Simulation summary

formula, space group, case, theory, remark, result
AgAl6, I4/mmm, -, LAK, -, DOS within ~0.4 eV of EF 0.294 states/eV per atom
Hf3TiSe6Te2, P2/m, "Sb substituting for Se (next to 3 Hf), 1 in 24", SCAN+rVV10, -, DOS within ~0.4 eV of EF 0.312 states/eV per atom
Rh2AgZn3, Cmmm, "neutral silver-on-zinc antisite (AgZn) (14-fold site), supercell of 24 atoms", DFT (r2SCAN), -, DOS within ~0.4 eV of EF 0.232 states/eV per atom
CoPdNi, P3m1, -, hybrid DFT (HSE06), -, DOS within ~0.4 eV of EF 0.386 states/eV per atom; spin polarization around the Fermi energy -36.79 %; maximum spin magnetic moment on a single atom 2.332 Bohr magnetons
NbSe2, P63/mmc, "Mn substituting for Nb (site 2 of 2), 1 in 12", rev-vdW-DF2, -, DOS within ~0.4 eV of EF 0.538 states/eV per atom; spin polarization around the Fermi energy -10.75 %; total spin moment per cell 0.750 Bohr magnetons; maximum spin magnetic moment on a single atom 1.360 Bohr magnetons
YNi4In, F-43m, "neutral yttrium vacancy (VY), supercell of 24 atoms", r2SCAN+rVV10, -, DOS within ~0.4 eV of EF 0.829 states/eV per atom
Rh5Al, Cmmm, -, vdW-DF3-opt1, -, DOS within ~0.4 eV of EF 1.149 states/eV per atom
Ba2Ga3Si, Fmmm, -, DFT (LDA), -, DOS within ~0.4 eV of EF 0.521 states/eV per atom
CaAu2GaGe, P4/nmm, "neutral germanium vacancy (VGe), supercell of 30 atoms", DFT (PBEsol), -, DOS within ~0.4 eV of EF 0.426 states/eV per atom
LaRhPdGa2, I-4m2, -, DFT (PBEsol), -, DOS within ~0.4 eV of EF 0.605 states/eV per atom
SrY2Sn9, P4/mmm, -, rev-vdW-DF2, -, DOS within ~0.4 eV of EF 0.488 states/eV per atom
Y3C, Immm, -, optB88-vdW, -, DOS within ~0.4 eV of EF 1.149 states/eV per atom
fluorite-type PtSn2, Fm-3m, "cobalt dopant on a platinum site (CoPt), 1 in every 8 substituted", vdW-DF3-opt1, doubtful, DOS within ~0.4 eV of EF 0.353 states/eV per atom
Mn2IrCo2CuAl2, P-4m2, -, DFT (r2SCAN), -, DOS within ~0.4 eV of EF 0.330 states/eV per atom; spin polarization around the Fermi energy 30.30 %; maximum spin magnetic moment on a single atom 3.545 Bohr magnetons
PtCoO2 delafossite, -, "tungsten dopant on a platinum site (WPt), 1 in every 7 substituted", vdW-DF-cx, -, DOS within ~0.4 eV of EF 0.411 states/eV per atom; spin polarization around the Fermi energy 12.75 %; total spin moment per cell 1.574 Bohr magnetons
quadruple perovskite CaMn3V4O12, -, "chromium dopant on a vanadium site (Cr_V), 1 in every 8 substituted", DFT (PBEsol), -, DOS within ~0.4 eV of EF 0.476 states/eV per atom; spin polarization around the Fermi energy 47.13 %; total spin moment per cell 38.71 Bohr magnetons; maximum spin magnetic moment on a single atom 3.576 Bohr magnetons
CaAuCu4, F-43m, -, DFT (r2SCAN), -, DOS within ~0.4 eV of EF 0.396 states/eV per atom
Ta2WSe4Te2, P3m1, "sulfur dopant on a tellurium site (STe) (site 1 of 2), 1 in every 8 substituted", HISS, "doubtful: the cells may differ in a second way, such as a distortion that only some of them made, so their differences needn't come from the stated change", DOS within ~0.4 eV of EF 0.334 states/eV per atom
La3AgAu, Cmcm, -, hybrid DFT (HSE06), -, DOS within ~0.4 eV of EF 0.892 states/eV per atom; maximum zone-centre vibrational frequency of the computational cell 103.0 cm^-1
Sr2Pd4Ge3Si, P-4m2, -, HSEsol, -, DOS within ~0.4 eV of EF 0.414 states/eV per atom
Sr2Rh3Sn, R-3m, "sodium dopant on a strontium site (NaSr), 1 in every 8 substituted", DFT (PBEsol), -, DOS within ~0.4 eV of EF 0.698 states/eV per atom
La5Ge2Te, Fmmm, -, BEEF-vdW, -, DOS within ~0.4 eV of EF 1.186 states/eV per atom
Ca2Ir4Ga3Sn, P-4m2, "neutral Sn-on-Ir antisite (site 2 of 3), 30-atom cell", hybrid DFT (HSE06), -, DOS within ~0.4 eV of EF 0.335 states/eV per atom
Zr3IrN, Cmcm, "Nb substituting for Zr (15-fold site), 1 in 18", hybrid DFT (HSE06), -, DOS within ~0.4 eV of EF 0.370 states/eV per atom